Crystal; Symmetry; System; Method; Result
GeHfO3; R3m; Al-for-Ge substitution (Al_Ge), 1/7 substitution; DD-RSH-CAM; "calculated widest band gap in the vicinity of the Fermi level 3.129 eV; calculated HOMO-LUMO gap 3.129 eV; net magnetic moment of the simulation cell (spin only) 1 μ_B; highest spin magnetic moment among all atomic sites 0.142 μ_B"
V2MoO6(001) surface; P42/mnm; film 8.2 angstroms in thickness; HSE; DOS within ~0.2 eV of E_F 0.361 states/eV per atom
Rb2NaYCl6; Fm-3m; -; r²SCAN; volume per atom 29.9 Å³/atom
ThS2; Fm-3m; (311) surface, 11.9 Å film; r²SCAN+rVV10; ionization potential 5.69 eV
Ti6NO2; P-31m; -; MGGAC; DOS within ~0.2 eV of E_F 0.620 states/eV per atom
Al2B3As3Sb2; C2; Sn-for-Al substitution (Sn_Al) (site 2 of 2), 1/10 substitution; HSE; DOS within ~0.4 eV of E_F 0.176 states/eV per atom
LaY2InO; P4/mmm; neutral O interstitial, 30-atom cell; GGA-PBEsol; DOS within ~0.4 eV of E_F 0.597 states/eV per atom
La5RuSn2(010) surface; Pbam; film 6.2 angstroms in thickness; r²SCAN; "mean nearest-neighbor separation 2.971 Å; film thickness measured between the outermost atomic centers 4.699 Å; shortest interatomic contact 2.642 Å"